Relaxed structures from a DFT study of C on O's site next to W on Hf's site in HfO2 (P21/c); on the O site with 4 Hf at a mean 2.20 Å

They can include metastable forms, forms that only their symmetry keeps from distorting, and reference structures, such as a clean host or a free molecule. Many lattices were held, and may come from another functional. Learned potentials proposed many of the starting structures, and made any amorphous part.

A supercell with the defect (1 C, 47 Hf, 95 O and 1 W atoms, charge -2, net moment 2 μB), relaxed in HSE06:
144
Lattice="-4.2489 10.3633 -5.2169 4.2489 10.3633 5.2169 11.0918 -5.1816 -5.2374" pbc="T T T"
Hf 7.729 5.395 -8.941
O 6.192 6.513 -7.943
O 6.652 3.84 -7.731
O 6.633 9.041 -7.667
O 8.506 6.088 -7.077
O 8.484 0.887 -7.041
O 3.368 6.054 -7.04
O 8.497 11.241 -7.004
Hf 5.092 4.972 -6.765
Hf 5.081 10.146 -6.754
Hf 7.323 2.361 -6.318
Hf 2.192 7.561 -6.312
Hf 7.299 7.557 -6.321
O 8.931 -1.667 -6.025
O 3.915 3.457 -6.047
O 8.998 3.507 -6.02
O -1.194 8.622 -6.021
O 9.018 8.647 -6.024
O 3.899 8.652 -6.015
O 5.741 1.257 -5.351
O 10.806 1.363 -5.363
O 10.852 6.454 -5.358
O 10.79 -3.974 -5.324
O 0.629 6.432 -5.345
O 5.735 6.444 -5.343
O 0.642 11.608 -5.342
O 5.739 11.622 -5.334
O 10.863 11.618 -5.343
O 6.21 3.938 -5.116
O 1.107 9.099 -5.097
O 6.207 9.106 -5.09
O -2.172 12.023 -4.501
O 8.038 1.733 -4.421
O 2.937 6.905 -4.437
O 8.05 6.892 -4.436
O 2.94 12.082 -4.424
O 8.039 12.089 -4.416
Hf 9.831 -2.325 -4.195
Hf 4.659 2.806 -4.152
Hf 9.776 2.805 -4.151
Hf 9.766 7.992 -4.151
Hf -0.497 13.166 -4.17
Hf 4.658 13.173 -4.151
Hf 9.769 13.16 -4.15
Hf -0.455 7.982 -4.132
Hf 4.643 7.99 -4.136
Hf 11.957 0.184 -3.757
Hf 6.883 0.207 -3.702
Hf 1.759 5.386 -3.709
Hf 6.87 5.399 -3.7
Hf 11.993 5.407 -3.716
Hf 1.757 10.583 -3.699
Hf 6.867 10.579 -3.699
Hf 12.014 10.57 -3.679
Hf 6.887 15.773 -3.72
O 8.575 -0.874 -3.399
O 3.502 4.329 -3.448
O 8.582 4.316 -3.416
O -1.642 9.474 -3.404
O 3.474 9.495 -3.407
O 8.576 9.487 -3.422
O 3.473 14.672 -3.428
O 8.598 14.673 -3.427
O 5.311 1.335 -2.741
O 10.397 1.34 -2.724
O 0.219 6.519 -2.732
O 5.31 6.521 -2.73
O 10.416 6.509 -2.749
O 0.188 11.705 -2.741
O 5.301 11.698 -2.725
O 10.41 11.691 -2.739
O 5.309 16.875 -2.736
O 0.718 3.845 -2.604
O 5.781 -1.341 -2.507
O 5.789 3.845 -2.503
O 10.904 3.845 -2.517
O 0.671 9.037 -2.493
O 5.776 9.033 -2.489
O 10.876 9.025 -2.513
O 0.693 14.212 -2.495
O 5.785 14.202 -2.523
O 2.522 0.842 -1.826
O 7.606 0.874 -1.813
O 2.527 6.074 -1.844
O 7.611 6.055 -1.814
O 12.729 6.052 -1.837
O 2.5 11.243 -1.815
O 7.61 11.227 -1.817
O 2.505 16.411 -1.821
Hf 4.193 -0.205 -1.538
Hf -0.811 4.91 -1.483
Hf 4.193 4.945 -1.54
Hf 9.332 4.965 -1.545
Hf 4.218 10.149 -1.516
Hf 9.331 10.143 -1.537
Hf -0.895 10.151 -1.528
Hf -0.902 15.328 -1.524
Hf 4.225 15.326 -1.547
Hf 6.435 2.37 -1.096
Hf 11.562 2.361 -1.109
Hf 1.324 7.542 -1.083
Hf 6.428 7.554 -1.083
Hf 11.563 7.552 -1.086
Hf 1.327 12.748 -1.088
Hf 6.443 12.74 -1.095
Hf 1.33 17.912 -1.082
W 1.226 2.43 -1.027
O 3.033 3.423 -0.859
O 8.153 3.465 -0.811
O 13.273 3.464 -0.814
O 8.146 8.639 -0.816
O 3.04 8.657 -0.803
O 3.047 13.832 -0.809
O 4.869 6.425 -0.12
O 9.957 6.436 -0.132
O 4.876 11.623 -0.104
C 0.349 3.913 0.056
O 5.327 3.914 0.104
O 10.468 3.93 0.091
O 0.242 9.136 0.111
O 5.349 9.107 0.119
O 10.441 9.11 0.103
O 0.242 14.285 0.12
O 5.365 14.291 0.061
O 0.252 19.447 0.117
O 2.082 6.896 0.776
O 7.173 6.897 0.797
O 12.279 6.883 0.761
O 2.081 12.073 0.789
O 7.194 12.087 0.778
O 2.088 17.243 0.793
Hf 3.779 7.989 1.078
Hf 8.896 7.983 1.07
Hf 3.802 13.177 1.08
Hf 5.993 5.388 1.52
Hf 6.024 10.606 1.564
O 2.644 4.305 1.823
O 2.615 9.494 1.805
O 7.724 9.483 1.787
O 2.599 14.628 1.818
O 4.446 6.519 2.494
O 4.436 11.72 2.539
O 4.919 9.028 2.729
Hf 3.364 10.149 3.7
